Computed values

* ordered ZnTe₀.₂Se₀.₈(1110) slab (I-4m2, no. 119), outermost layer Zn₅TeSe₄, subsurface Zn₅TeSe₄: r2SCAN meta-GGA azimuthally averaged tensile surface stress 0.4 N/m
* cesium samarium zinc telluride (CsSmZnTe₃) (Cmcm, no. 63), (001) face, outermost layer a half-occupied layer of CsZnTe, subsurface Te: r2SCAN+rVV10 (remark: 4f levels left out) azimuthally averaged tensile surface stress 0.1 N/m
* Zn₅Al₃ intermetallic (Cmmm, no. 65), (110) face, outermost layer a half-occupied layer of Zn, subsurface ZnAl: r2SCAN meta-GGA azimuthally averaged tensile surface stress 1.8 N/m
* WNi4 (I4/m), (101) surface, ending in Ni over Ni and W: r2SCAN meta-GGA azimuthally averaged tensile surface stress 2.4 N/m
* strontium platinum silicide (SrPtSi) (P2₁3, no. 198), (110) face, outermost layer Sr, subsurface SrPtSi: r2SCAN meta-GGA azimuthally averaged tensile surface stress 0.2 N/m
* omega-phase Ti(10-10) slab, outermost layer a half-occupied layer of Ti, subsurface Ti: r2SCAN meta-GGA azimuthally averaged tensile surface stress 1.3 N/m
* zirconium silicide (Zr₂Si) (I4/mcm, no. 140), (100) face, outermost layer a half-occupied layer of Si, subsurface Zr: r2SCAN meta-GGA azimuthally averaged tensile surface stress 2.0 N/m
* LaNiBi (F-43m), (110) surface, ending in LaNiBi over LaNiBi: r2SCAN meta-GGA azimuthally averaged tensile surface stress 1.0 N/m
* SrPdSi (P213), (100) surface, ending in Pd over Sr: r2SCAN meta-GGA azimuthally averaged tensile surface stress 0.5 N/m
* Co₂Pt₃ intermetallic (I4/mmm, no. 139), (101) face, outermost layer Co, subsurface Pt: r2SCAN meta-GGA azimuthally averaged tensile surface stress 1.4 N/m
* dysprosium scandium antimonide (DyScSb) (P4/nmm, no. 129), (001) face, outermost layer Dy, subsurface Sb: r2SCAN+rVV10 azimuthally averaged tensile surface stress 0.3 N/m
* Li₂Ca intermetallic (Fd-3m, no. 227), (110) face, outermost layer a half-occupied layer of Li, subsurface LiCa: r2SCAN meta-GGA azimuthally averaged tensile surface stress 0.2 N/m
* Ti₄VRh₃ intermetallic (I4/mmm, no. 139), (100) face, outermost layer Ti₄VRh₃, subsurface Ti₄VRh₃: r2SCAN meta-GGA azimuthally averaged tensile surface stress 2.6 N/m
* zirconium selenide (Zr₃Se) (P4₂/n, no. 86), (001) face, outermost layer Zr (out of ZrSe), subsurface Se (out of ZrSe) and Zr: r2SCAN meta-GGA azimuthally averaged tensile surface stress 1.2 N/m
* rock salt YP(110) slab (Fm-3m, no. 225), outermost layer YP, subsurface YP: r2SCAN meta-GGA azimuthally averaged tensile surface stress 0.9 N/m
* FeIr2 (Cmcm), (001) surface, ending in FeIr2 over FeIr2: r2SCAN meta-GGA azimuthally averaged tensile surface stress 3.4 N/m